DFT results

We ran r2SCAN+rVV10 on a short-circuited Rh(111)/Hf0.5Zr0.5O2(111)/Rh(111) capacitor with the film in the ferroelectric Pca2_1 phase (6 cation planes thick, ordered alloy, fcc Rh strained to fit the film, abrupt single-domain model, polarization counted from cubic fluorite, polarized from bottom to top, with one O vacancy just under cation plane 3 from the bottom (by its place in the cubic fluorite), on a site that is threefold in the bulk, one per 45 Å², neutral cell, planes counted from the interface that the polarization points away from) (remark: not checked against measurements; the defect may be spread over several sites) and found that its defect-induced band shift in cation layer 1 with respect to the Fermi level is -0.23 eV, its defect-induced band shift in cation layer 2 with respect to the Fermi level is -0.32 eV, its defect-induced band shift in cation layer 3 with respect to the Fermi level is -0.29 eV, its defect-induced band shift in cation layer 4 with respect to the Fermi level is -0.24 eV, its defect-induced band shift in cation layer 5 with respect to the Fermi level is -0.12 eV and its defect-induced band shift in cation layer 6 with respect to the Fermi level is -0.03 eV.